Task: estimate the r2SCAN result for tetragonal B<sub>2</sub>CrMo<sub>2</sub> (P4/mbm, No. 127).
Answer: largest atomic magnetic moment 0.95 μB, magnetization 0.00 T, absolute spin polarisation at the Fermi level 0.0 % and energetic preference for ferromagnetism over the lowest-lying alternative ordering -20 meV per magnetic atom

Task: estimate the r2SCAN result for rhombohedral CrF<sub>6</sub>LiNi (R3, No. 146).
Answer: calculated band gap E<sub>g</sub> 3.12 eV

Q: What does r2SCAN give for rhombohedral AgCa<sub>3</sub>O<sub>6</sub>Os (R-3c, No. 167)?
A: The mass density is 6.03 g/cm3, the E<sub>compound</sub> − E<sub>competing</sub> phases is 90 meV per atom and the cohesive energy is 5.30 eV/atom.

Q: What does a learned potential, on a structure that the potential relaxed and DFT didn't give for RbLi4AlO4 (I-4)?
A: The MLIP-relaxed volume (no DFT relaxation) is 11.22 A^3/atom, the MLIP formation energy (MLIP-relaxed structure, no DFT relaxation) is -2.328 eV/atom and the MLP-predicted formation energy with respect to competing phases for a structure relaxed by the MLP only, without DFT is 95 meV per atom.

Task: estimate the r2SCAN result for rhombohedral Mn<sub>3</sub>MoO<sub>6</sub> (R3, No. 146).
Answer: mass density 5.36 g/cm3, E<sub>compound</sub> − E<sub>competing</sub> phases 59 meV per atom and cohesive energy 5.28 eV/atom

Task: estimate the r2SCAN+U result for O3-CrNaO<sub>2</sub> (R-3m, No. 166).
Answer: mass density 4.37 g/cm3 and E<sub>compound</sub> − E<sub>competing</sub> phases -164 meV per atom

Task: estimate the r2SCAN result for monoclinic BiLaO<sub>5</sub>Re (C2/m, No. 12).
Answer: volume per atom 15.1 A^3/atom

Q: What does r2SCAN give for tetragonal Cu<sub>2</sub>Sb<sub>2</sub>Tl (I4/mmm, No. 139)?
A: The formation energy from the elements is 0.05 eV/atom.

Q: What does HSE06 give for hexagonal Cu<sub>2</sub>Li<sub>2</sub>P<sub>2</sub>Sr (P6<sub>3</sub>/mmc, No. 194)?
A: The calculated band gap E<sub>g</sub> is 0.07 eV.

Q: What does r2SCAN give for SrMnO2 (P63mc)?
A: The volume per atom is 15.5 A^3/atom.

Q: What does HSE06 give for LiBeN (Pnma)?
A: The calculated band gap E<sub>g</sub> is 4.07 eV.

Q: What does r2SCAN+D4 give for orthorhombic Br<sub>4</sub>ClSb (Cmcm, No. 63)?
A: The magnetization M is 0.00 μ_B/atom.